With PET-OMAD-S (machine-learned potential), we obtain for rocksalt TiN in Fm-3m, #225 (-3% uniaxial deformation along [001]) an energy relative to the unstrained cell of 16.05 meV/atom and a uniaxial stress, positive in tension of -19.39 GPa.

With revPBE+D3(BJ), we obtain for SnZnPAs in Pmm2, #25 (-1% uniaxial deformation along [010]) an energy relative to the unstrained cell of 0.746 meV/atom and a uniaxial stress, positive in tension of -1.011 GPa.

With DFT-PBE, we obtain for YAgO2 in P63/mmc (+2.4% biaxial strain in the (0001) plane) an energy relative to the unstrained cell of 9.956 meV/atom and a mean in-plane stress, positive in tension of 4.003 GPa.

Calculations on MgZnO2 in P-4m2 (-2.4% biaxial strain in the (110) plane, other dimensions held) with PET-OMat-S (machine-learned potential) yield an energy relative to the unstrained cell of 11.88 meV/atom and a mean in-plane stress, positive in tension of -6.758 GPa.

With SevenNet-l3i5 (machine-learned potential), we obtain for AlInScN3 in C2/m, #12 (under biaxial strain of -1.2% in the (100) plane) an energy relative to the unstrained cell of 3.091 meV/atom and a mean in-plane stress, positive in tension of -3.749 GPa.

Calculations on IrW3Ti4Si8 in Pm, #6 (+3% uniaxial deformation along [010]) with PET-MAD-S 1.6 (machine-learned potential) (remark: doubtful: it relaxed to a cell whose proportions differ from the given one's by over 8%) yield an energy relative to the unstrained cell of 2.378 meV/atom and a uniaxial stress, positive in tension of 1.637 GPa.

With SevenNet-0 (machine-learned potential), we obtain for WMo in Cmme (+0.75% biaxial strain in the (001) plane) an energy relative to the unstrained cell of 0.883 meV/atom and a mean in-plane stress, positive in tension of 1.096 GPa.

With GFN1-xTB (tight binding), we obtain for dhcp Pd (under biaxial strain of +1% in the (0001) plane) an energy relative to the unstrained cell of 1.703 meV/atom and a mean in-plane stress, positive in tension of 0.862 GPa.

With DFT-PBE, we obtain for Al2NP in P3m1 (+1% biaxial strain in the (11-20) plane) an energy relative to the unstrained cell of 1.829 meV/atom and a mean in-plane stress, positive in tension of 2.031 GPa.

Calculations on GaTlPAs in Pmm2, #25 (+1% uniaxial deformation along [001]) with DFT (LDA) yield an energy relative to the unstrained cell of 0.469 meV/atom and a uniaxial stress, positive in tension of 0.632 GPa.

With DFT-PBE, we obtain for Sn2Ge2SSe3 in R-3m (+0.8% biaxial strain in the (0001) plane) an energy relative to the unstrained cell of 0.872 meV/atom and a mean in-plane stress, positive in tension of 0.701 GPa.

With DFT-PBEsol, we obtain for Co3RuSi4 in R3, #146 ((10-10) in-plane biaxial strain of +4.5%, no out-of-plane cell relaxation) (remark: doubtful) an energy relative to the unstrained cell of 66.67 meV/atom.